OH-terminated amorphous TiO2 (4.1 OH nm⁻²), reaction [C5H6N]* + Ru(tmm)(CO)3 → [C5H6N]Ru(tmm)(CO)2* + CO (Ru(tmm)(CO)3 = tricarbonyl(trimethylenemethane)ruthenium) at a full inhibitor layer of pyridine (bound by pyridine + H* → C5H6N*; 1.4 per nm²), less one molecule per cell,, 1.46 nm² slab cell, gas phase at 10 Pa by transition-state theory on r2SCAN+rVV10 (remark: not checked against measurements; an unconfirmed saddle; one patch of a glass that a learned potential made; with estimated vibrations) => log10 of the prefactor of the reaction from the adsorbed state in s⁻¹ at 250 °C 12.7, decadic logarithm of the rate coefficient in s⁻¹ for reaction out of the adsorbed state at 250 °C -7.3
gaseous GeH3(OH), name: hydroxygermane by ωB97M-V//ωB97X-D3(BJ) (remark: the ion is at best metastable) => Ge-centred 4p character of the orbital holding the additional electron in the structurally relaxed anion 48 %, O-centred 2p character of the orbital holding the additional electron in the structurally relaxed anion 15 %, H-centred 1s character of the orbital holding the additional electron in the structurally relaxed anion 14 %, Ge-centred 4s character of the orbital holding the additional electron in the structurally relaxed anion 14 %, proportion of the added electron's orbital lying outside the occupied shells of the free atoms at the optimized anion geometry 7 %, RMS radius of the excess-electron orbital in the relaxed anion 2.3 Å
the gas-phase dissociative electron attachment e⁻ + AsPhCl2 → AsPhCl⁻ + Cl by PBE0-D3(BJ)//ωB97X-D3(BJ) (remark: not checked against measurements) => thermodynamic threshold energy at 0 K 1.56 eV
electron-induced cleavage of a free Ga(SiCl3)Cl2 molecule into neutral GaCl2, the SiCl3⁺ fragment ion and 2 outgoing electrons by r2SCAN-D4//ωB97X-D3(BJ) (remark: not checked against measurements) => thermodynamic threshold energy at 0 K 10.62 eV
amorphous In-Ga oxide (In:Ga = 1:1), Ga atom (bonded to 5 O; 3.51 Å from the defect) at an O vacancy holding one H (charge -1; as H on metal; the missing O was bonded to 1 In and 2 Ga; nearest metals In at 1.5 Å, Ga at 1.7 Å, Ga at 2.7 Å, Ga at 3.5 Å and In at 3.7 Å) by LAK on r2SCAN geometries (remark: such values missed their lab check; a learned potential made the glass; metals trap two of the electrons, and in HSE06 such forms are almost never as stable as charge +1; the sign means little, as η is near 1) => C_Q(⁷¹Ga) -13.2 MHz
low-density amorphous InGaZnO4 (4.75 g/cm³), In atom (with a share of the trapped electrons; neighbours O at 2.11, 2.15, 2.20 and 2.24 Å; nearest metal Ga at 2.88 Å; 1.74 Å from the defect) at an O vacancy (charge 0; the missing O was bonded to 2 In and 1 Ga; nearest metals Ga at 1.4 Å, In at 1.7 Å, In at 2.3 Å, Ga at 3.3 Å and Zn at 3.8 Å) by LAK on r2SCAN geometries (remark: such values missed their lab check, which had only other elements; a learned potential made the glass; the sign means little, as η is near 1) => ¹¹⁵In C_Q 127 MHz, quadrupolar asymmetry parameter η_Q 0.97
gaseous CoCl2(NMe3), name: dichloro(trimethylamine)cobalt by binary-encounter-Bethe (BEB) theory on Hartree-Fock orbitals with an ωB97M-V threshold (remark: not checked against measurements; Hartree-Fock's electronic state may differ from DFT's) => electron-impact total ionization cross section (TICS) at 70 eV 18.6 Å², electron-impact total ionization cross section (TICS) at 100 eV 18.4 Å², electron-impact total ionization cross section (TICS) at 200 eV 15.0 Å², electron-impact total ionization cross section (TICS) at 500 eV 9.07 Å², electron-impact total ionization cross section (TICS) at 1000 eV 5.59 Å²
RuAl (Pm-3m, #221), random substitution of ruthenium by fluorine, 2.8 defects per 100 lattice sites, i.e. 6% of the Ru sublattice, static lattice, directionally averaged by r2SCAN + Kubo-Greenwood on PBEsol geometries (remark: not checked against measurements; many defects may have changed form on relaxing) => residual electrical resistivity 32.5 μΩ cm, residual resistivity per unit defect concentration 11 μΩ cm per % of sites
subsurface N interstitial in Ir(111), 3 N adatoms per cell (5.2 nm⁻²), the most weakly bound one moved to its preferred subsurface site no deeper than 2.15 Å while the rest remain adsorbed by rev-vdW-DF2 => maximal host-lattice displacement u_max produced jointly by all N atoms in the cell 0.42 Å, total strain energy of the substrate in the simulation cell, arising from all its N atoms 2.26 eV
the gas-phase reaction Sr(NEt2)2 → SrH(NEt2) + EtN=CHMe by transition-state theory on ωB97M-V//PBE0-D3(BJ) (remark: not checked against measurements; the saddle lies below the separated products) => log10[k∞(200 °C)/s⁻¹] 3.2, log10[k∞(300 °C)/s⁻¹] 5.2, log10[k∞(400 °C)/s⁻¹] 6.4
amorphous sp²-bonded BN, reaction B-N + HF → B-F + H-N of one molecule with one B-N bond, at one 1.46 Å bond picked for a low transition state, with the attacked B bonded to 3 N, and the leaving N to 3 B at angles of 95° and 139° to the bond by PBE0-D3(BJ) on r2SCAN+rVV10 geometries (remark: the glass is a bond-switching model) => calculated HOMO–LUMO gap at Γ of the initial molecule-free cell 4.21 eV, calculated band gap E_g of the simulation cell (Γ point, pre-reactive complex) 4.32 eV, calculated Γ-point band gap of the product supercell 4.51 eV
reaction Ru(chd)(CO)3* → Ru(CO)3* + chd* on Ru(0001) precovered with 7.5 H per nm², 1.59 nm² cell, chd: 1,3-cyclohexadiene by RPBE//rev-vdW-DF2 (remark: DFT didn't follow the whole path) => activation barrier relative to the adsorbed reactant 1.79 eV, transition-state energy referenced to the vapor-phase reactant 0.89 eV